Simulation summary

[r2SCAN] Au2CaBaGe2 (P-3m1): Au–Ge nearest-neighbor distance = 2.66 Å, Ca–Au nearest-neighbor distance = 3.06 Å, Ba–Ge nearest-neighbor distance = 3.54 Å
[r2SCAN+rVV10] C2H8Br2Si2 (Pbca): per-atom electron population of the occupied Si(3p) states = 2.2, per-atom electron population of the occupied C(2p) states = 3.5, per-atom electron population of the occupied H(1s) states = 0.9, H 1s-band center vs. VBM (occupied states) = -3.44 eV, per-atom electron population of the occupied Br(4p) states = 5.4, Br 4p-band center vs. VBM (occupied states) = -1.33 eV
[r2SCAN] Pt3Zn10 (Cm): DOS at the Fermi level (SOC included) = 0.24 per eV per atom, cohesive energy including spin-orbit coupling = 2.71 eV/atom
[r2SCAN+rVV10] EuRbAsS3 (P21/c): shear modulus = 13.5 GPa, Young's modulus E = 34.7 GPa, Poisson's ratio = 0.29, volumetric mass density = 4.32 g cm⁻³, bulk modulus under hydrostatic loading = 26.2 GPa, universal anisotropy index A^U = 0.85